First-principles data

According to r²SCAN+rVV10, the band of the antisymmetric C-H stretch of CH3 bonded to N (the lower in wavenumber of 2 such; 3 modes per cell) at the reacting site before the step O-H* + O-Hf(NEtMe)3* → (O)2Hf(NEtMe)2* + HNEtMe (earlier: Hf(NEtMe)4 binds at O-H and loses NEtMe as HNEtMe) on amorphous SiO2 with 4.1 OH per nm² (1.5 nm² cell) (remark: such values missed their lab check in r2SCAN+rVV10; one small patch, and a learned potential made the glass) has a harmonic wavenumber of the band's lowest mode of 2998 cm-1 and a harmonic wavenumber of the band's highest mode of 3011 cm-1. At the r²SCAN+rVV10 level, the band of the bend of GeH bonded to three Ge (2 modes per cell) at the reacting site after the step O-H* + MoO2Cl2 → O-MoO2Cl* + HCl on germanium (100)-(2×1) surface with one OH group and one hydrogen atom per dimer and the groups lined up on one side of the row (lateral cell size 1.3 nm²) (remark: the product may have lower forms) shows a harmonic wavenumber of the band's lowest mode of 542 cm-1 and a harmonic wavenumber of the band's highest mode of 566 cm-1. At the r²SCAN+rVV10 level, the band of the rock of CH3 bonded to Si (mixed with the antisymmetric Si-C stretch of CH3 bonded to Si; the 2nd highest in wavenumber of 3 such; 2 modes per cell) at the reacting site after the step SiMe3(NMe2) → SiMe3* + NMe2* on clean α-Al2O3(0001) surface (lateral cell size 1.4 nm²) (remark: such values missed their lab check in r2SCAN+rVV10; the product may have lower forms) shows a harmonic wavenumber of the band's lowest mode of 777 cm-1 and a harmonic wavenumber of the band's highest mode of 795 cm-1. At the r²SCAN+rVV10 level, the band of the C-H stretch of CH3 bonded to N (the highest in wavenumber of 3 such; 3 modes per cell) at the reacting site after the step N-H* + Hf(NMe2)4 → N-Hf(NMe2)3* + HNMe2 on β-Si3N4(0001) with 6.0 NH2/nm² and 6.0 NH/nm² (lateral cell size 1.5 nm²) (remark: such values missed their lab check in r2SCAN+rVV10; the product may have lower forms) shows a harmonic wavenumber of the band's lowest mode of 3068 cm-1, a harmonic wavenumber of the band's highest mode of 3093 cm-1, a harmonic wavenumber (as seen by a field normal to the surface) of 3082 cm-1 and a harmonic wavenumber (as seen by a field parallel to the surface) of 3076 cm-1.